DFT results

Q: What does transition-state theory with Eckart tunneling on PW6B95-D3(BJ)//ωB97X-D3(BJ) give for the formation of SiH2(CH3)(N(CH3)2) and AlH(CH3)2 from SiH3N(CH3)2 and Al(CH3)3 by gas-phase ligand exchange (remark: not checked against measurements)?
A: The log10 of the rate constant in cm³ molecule⁻¹ s⁻¹ (100 °C, high-pressure limit) is -22.5, the log10 of the rate constant in cm³ molecule⁻¹ s⁻¹ (200 °C, high-pressure limit) is -21.1, the log10 of the rate constant in cm³ molecule⁻¹ s⁻¹ (300 °C, high-pressure limit) is -20.2 and the log10 of the rate constant in cm³ molecule⁻¹ s⁻¹ (400 °C, high-pressure limit) is -19.5.

Q: What does transition-state theory with Eckart tunneling on r²SCAN-D4//ωB97X-D3(BJ) give for MoBr4 + HI → MoBr3I + HBr (gas-phase protonolysis) (remark: the same calculation in ωB97M-V missed its lab check on rates)?
A: The log10 of the rate constant in cm³ molecule⁻¹ s⁻¹ (100 °C, high-pressure limit) is -21.0, the log10 of the rate constant in cm³ molecule⁻¹ s⁻¹ (200 °C, high-pressure limit) is -19.2, the log10 of the rate constant in cm³ molecule⁻¹ s⁻¹ (300 °C, high-pressure limit) is -18.1 and the log10 of the rate constant in cm³ molecule⁻¹ s⁻¹ (400 °C, high-pressure limit) is -17.2.

Q: What does transition-state theory with Eckart tunneling on CCSD(T)//ωB97X-D3(BJ) give for the bimolecular gas-phase exchange RuCl2(CO)3 + AlH3 → RuHCl(CO)3 + AlH2Cl (remark: not checked against measurements; in ωB97M-V at 300 °C it's limited by collisions, so only an upper bound; overstated, as the saddle lies below the reactants; the pair may be trapped as a complex; its basis overbinds saddles with such heavy atoms, so the barrier is probably too low)?
A: The log10 of the rate constant in cm³ molecule⁻¹ s⁻¹ (100 °C, high-pressure limit) is -9.4, the log10 of the rate constant in cm³ molecule⁻¹ s⁻¹ (200 °C, high-pressure limit) is -9.3, the log10 of the rate constant in cm³ molecule⁻¹ s⁻¹ (300 °C, high-pressure limit) is -9.3 and the log10 of the rate constant in cm³ molecule⁻¹ s⁻¹ (400 °C, high-pressure limit) is -9.2.